Calculated properties

HfTi5C3 [C2/m, No. 12] / r2SCAN, from the optical spectrum / intraband plasma energy ħω_p 3.37 eV
SrAl2O4 [P21/m], (102) surface / DFT (r2SCAN) / surface formation energy 1.16 J m-2
PbY3N2 [P63/mmc, No. 194], (10-11) surface / DFT (r2SCAN) / surface formation energy 1.26 J m-2
Tm2CdPb3 [Cmmm, No. 65] / DFT (r2SCAN) / theoretical density 11.29 g cm⁻³ / energy above the convex hull of competing phases 5 meV atom⁻¹ / N(EF) 0.45 per eV per atom
IrSi (iridium monosilicide) [P213, No. 198], (401) surface / DFT (r2SCAN) / surface formation energy 1.63 J m-2
ordered Cd0.25Zn0.75S [P-43m, No. 215], temperature: 300 / Boltzmann equation in PET-MAD, on a structure that the potential relaxed and DFT didn't / relative coherence contribution to the lattice thermal conductivity at 300 K (BTE, machine-learned potential) 1.53 % / 4ph share of the total scattering rate of heat-carrying phonons at 300 K (phonon BTE with an ML potential) 19.0 % / phonon mean free path at 50% cumulative lattice thermal conductivity at 300 K (BTE, machine-learning potential) 207.5 nm / κ_lat (a axis, 300 K, MLIP-BTE) 13.83 W/m-K / lattice thermal conductivity along the b axis at 300 K from the Boltzmann transport equation with a machine-learning potential 13.83 W/m-K / c-axis lattice thermal conductivity at 300 K from the Boltzmann transport equation with a machine-learned potential 13.83 W/m-K
brownmillerite dicalcium aluminate, (110) surface / DFT (r2SCAN) / surface formation energy 1.53 J m-2
Tm3Al5O12 [Ia-3d] / DFT (r2SCAN) / average volume per atom 10.5 A^3/atom
Ti3Nb2B6 [Cmmm, No. 65] / r2SCAN, from the optical spectrum / intraband plasma energy ħω_p 4.21 eV
Sr3Ir4Ga4 [I-43m] / DFT (r2SCAN) / bulk modulus B0 109 GPa
MgTi2O2(PO4)2 [P21/c, No. 14] / r2SCAN0, of the electrons alone, at long wavelengths / optical birefringence 0.135 / refr. index 1.791
stannite-type silver zinc tin sulfide / hybrid DFT (HSE06) / calculated energy band gap 1.36 eV
Sc3MgRu4 [Im-3m, No. 229] / DFT (r2SCAN) / magnetic moment per atom 0.00 μ_B/atom
Mg2IrCu3 [R-3m, No. 166] / DFT (r2SCAN) / modulus of elasticity in shear 52 GPa / Young's modulus (Y) 139 GPa
Gd5Y3O12 [I212121, No. 24] / r2SCAN, for one domain at 0 K / magnitude of the longitudinal piezoelectric coefficient d33 along c 0.0 pC/N
Cu2Al [Cmcm, No. 63] / r2SCAN with the coupling to phonons / linear specific heat coefficient at the r2SCAN level 2.50 mJ/(mol K²)
Er2Ir3Sn5 [Cmc21], (100) surface / DFT (r2SCAN) / E_vac − EF 4.33 eV
HfV2O6 [C2/m, No. 12] / r2SCAN+U (remark: without scattering by spins) / lattice thermal conductivity along the a axis at 300 K from the Boltzmann transport equation with r2SCAN+U 5.32 W/m-K / lattice thermal conductivity along the b axis at 300 K (BTE, r2SCAN+U) 8.85 W/m-K / κL along c at 300 K (r2SCAN+U, phonon BTE) 7.16 W/m-K / lattice thermal conductivity along the most conductive direction at 300 K (BTE, r2SCAN+U) 8.85 W/m-K / average lattice thermal conductivity of the isotopically pure crystal at 300 K (BTE, r2SCAN+U) 7.03 W/m-K
La4Bi2O9 [P1, No. 1] / r2SCANh / electronic part of the relative permittivity (εel) 3.89 / frequency of the softest optical mode at the Brillouin-zone center 50 cm^-1 / maximum phonon frequency ω_max at Γ (with NAC) 619 cm^-1
2H-cuprous aluminate [P63/mmc, No. 194] / r2SCAN0 / calculated energy band gap 4.61 eV
ScNiRhSi3 [I4/mmm, No. 139] / DFT (r2SCAN) / bulk modulus B0 160 GPa
Ca2GeO4 [P21/c], temperature: 300 / Boltzmann equation in PET-MAD, on a structure that the potential relaxed and DFT didn't / relative coherence contribution to the lattice thermal conductivity at 300 K (BTE, machine-learned potential) 30.66 % / 4ph share of the total scattering rate of heat-carrying phonons at 300 K (phonon BTE with an ML potential) 9.8 % / phonon mean free path at 50% cumulative lattice thermal conductivity at 300 K (BTE, machine-learning potential) 6.7 nm / κ_lat (a axis, 300 K, MLIP-BTE) 2.42 W/m-K / lattice thermal conductivity along the b axis at 300 K from the Boltzmann transport equation with a machine-learning potential 2.55 W/m-K / c-axis lattice thermal conductivity at 300 K from the Boltzmann transport equation with a machine-learned potential 2.31 W/m-K [lab value: Ca2GeO4 (cunyite, Pnma): thermal conductivity = 0.03 W/(cm K), or 3 W/(m K) (298 K, Cr4+-doped laser crystal)]
CaFe2O4 [Fd-3m] / PBEsol+DMFT at 600 K with no U on the anions / photon energy at which an insulator's DMFT absorption coefficient reaches 5 μm⁻¹ 3.5 eV / DMFT absorption coefficient at 633 nm 0.0 per μm / DMFT-calculated reflectivity R at λ = 633 nm 10 % / Eg (paramagnetic, DMFT optics) 2.9 eV / solar-weighted absorptance of a 200 nm layer from dynamical mean-field theory 2.1 % [lab value: CaFe2O4 (Pnma): band gap = 1.9 eV (p-type)]
Ca3SnTe4 [R-3m, No. 166] / hybrid DFT (HSE06) / magnetic moment per atom 0.00 μ_B/atom